Calculated properties

orthorhombic SRO by Meep, on r2SCAN → wire-grid extinction ratio at 248 nm 13.1 dB, wire-grid transmittance at 248 nm 57 %
FeGaMgO₄ (space group Imma) by HSE06 → theoretical band gap 3.64 eV
(011̄8)-oriented CdInPS surface (space group R3m) by r²SCAN → surface energy 0.60 J/m²
Zr5In2C3 (space group R-3m) by r²SCAN → magnetic moment 0.00 μB per atom
(201)-oriented GeLa₄Te₃ surface (space group Cmmm) by r²SCAN → work function 2.85 eV
AsHgSb (space group R3m) by r²SCAN → least plasma energy over polarisations 2.09 eV, ratio of the second-greatest to the greatest of the three principal plasma energies 0.83, share of sunlight that a flat surface absorbs 56 %, transmittance of daylight through a film 10 nm thick 22 %, plasmonic quality −ε1/ε2 at 633 nm 0.00, reflectance at 633 nm 44 %
RbTlCl4 (space group I41/a) by r2SCAN+rVV10 → magnetic moment 0.00 μB per atom
rhombohedral cadmium titanate by r2SCANh, of the electrons alone, at long wavelengths → birefringence 0.153, refractive index 2.204